PBE+D3(BJ) gives a sheet of Ge1 S1 Se1 (remark: doubtful: the gap is so narrow that the bands may be crossed or inverted) a calculated minimum direct energy gap of 0.729 eV.